Calculated properties

monoclinic B4PN3 (space group Cm, monoclinic) by LDA -> mass per unit volume 3.393 g/cm3, mean nearest-neighbor separation 1.614 Å, lattice parameter a 10.14 Å, b 2.684 Å, cell parameter along the c axis 4.713 Å, conventional-cell β 117.5 degrees
PbCd5S5Te (space group Cm) by PBEsol -> mass per unit volume 5.389 g/cm3, mean nearest-neighbor separation 2.563 Å, lattice parameter a 14.46 Å, b 4.257 Å, cell parameter along the c axis 12.16 Å, conventional-cell β 119.4 degrees
monoclinic ordered CdAl1.5Ga0.5Se4 (space group C2, monoclinic) by r2SCAN -> mass per unit volume 4.587 g/cm3, mean nearest-neighbor separation 2.438 Å, lattice parameter a 8.236 Å, b 10.75 Å, cell parameter along the c axis 8.237 Å, conventional-cell β 90.00 degrees
orthorhombic ZnAgZr4 (space group Cmmm, orthorhombic) by PBE -> mass per unit volume 7.072 g/cm3, mean nearest-neighbor separation 2.991 Å, lattice parameter a 4.583 Å, b 11.99 Å, cell parameter along the c axis 4.599 Å, average distance between Zn and its 12 nearest neighbours 3.078 Å
orthorhombic ordered TlGaS0.5Te1.5 (space group Cmcm, orthorhombic) by PBE -> mass per unit volume 6.490 g/cm3, mean nearest-neighbor separation 2.728 Å, lattice parameter a 11.90 Å, b 12.23 Å, cell parameter along the c axis 6.776 Å, average distance between S and its 2 nearest neighbours 2.329 Å
Cd4Hg4SSeTe6 (space group Pmm2) by r2SCAN -> mass per unit volume 6.633 g/cm3, mean nearest-neighbor separation 2.725 Å, lattice parameter a 9.131 Å, b 9.139 Å, cell parameter along the c axis 6.386 Å, average distance between Cd and its 4 nearest neighbours 2.782 Å
monoclinic HfTa2Ge4Si2 (space group P2, monoclinic) by PBEsol -> mass per unit volume 10.38 g/cm3, mean nearest-neighbor separation 2.625 Å, lattice parameter a 4.910 Å, b 6.767 Å, cell parameter along the c axis 4.920 Å, conventional-cell β 119.8 degrees
monoclinic HfZrTi3MoN6 (space group Cm, monoclinic) by PBEsol -> mass per unit volume 8.044 g/cm3, mean nearest-neighbor separation 2.111 Å, lattice parameter a 13.44 Å, b 3.053 Å, cell parameter along the c axis 6.139 Å, conventional-cell β 103.4 degrees
monoclinic ordered FeTe1.5Se0.5 (space group Pm, monoclinic) by r2SCAN -> mass per unit volume 7.915 g/cm3, mean nearest-neighbor separation 2.493 Å, lattice parameter a 5.140 Å, b 3.818 Å, cell parameter along the c axis 6.133 Å, conventional-cell β 91.03 degrees
cubic Ag3NbS4 (space group P-43m, cubic) by PBEsol -> mass per unit volume 4.337 g/cm3, mean nearest-neighbor separation 2.396 Å, lattice parameter a 5.930 Å, average distance between Ag and its 4 nearest neighbours 2.500 Å
triclinic ordered Ga1.5Al0.25In0.25O3 (space group P1, triclinic) by PBEsol -> mass per unit volume 5.786 g/cm3, mean nearest-neighbor separation 1.862 Å, lattice parameter a 6.166 Å, b 6.325 Å, cell parameter along the c axis 6.635 Å, average distance between Al and its 4 nearest neighbours 1.769 Å
monoclinic PtPdNi2Si3Ge (space group Pm, monoclinic) by PBEsol -> mass per unit volume 8.776 g/cm3, mean nearest-neighbor separation 2.331 Å, lattice parameter a 5.366 Å, b 3.469 Å, cell parameter along the c axis 5.852 Å, conventional-cell β 90.27 degrees
rhombohedral ordered In0.75Ga0.25Sb0.75P0.25 (space group R3m, rhombohedral) by PBEsol -> mass per unit volume 5.500 g/cm3, mean nearest-neighbor separation 2.585 Å, lattice parameter a 8.865 Å, cell parameter along the c axis 10.78 Å, average distance between P and its 4 nearest neighbours 2.564 Å, average distance between Sb and its 4 nearest neighbours 2.762 Å
trigonal ScSnGeSbTe5 (space group P3m1, trigonal) by rVV10 -> mass per unit volume 5.788 g/cm3, mean nearest-neighbor separation 3.008 Å, lattice parameter a 4.339 Å, cell parameter along the c axis 17.53 Å, average distance between Ge and its 6 nearest neighbours 3.073 Å, average distance between Sn and its 6 nearest neighbours 3.201 Å
monoclinic ordered GeSe0.25S0.75 (space group Pm, monoclinic) by rev-vdW-DF2 -> mass per unit volume 4.493 g/cm3, mean nearest-neighbor separation 2.472 Å, lattice parameter a 4.322 Å, b 3.737 Å, cell parameter along the c axis 10.66 Å, conventional-cell β 90.19 degrees
orthorhombic ordered FeSe0.125S0.125Te0.75 (space group Amm2, orthorhombic) by PBE -> mass per unit volume 6.051 g/cm3, mean nearest-neighbor separation 2.424 Å, lattice parameter a 7.160 Å, b 7.170 Å, cell parameter along the c axis 14.15 Å, average distance between S and its 4 nearest neighbours 2.260 Å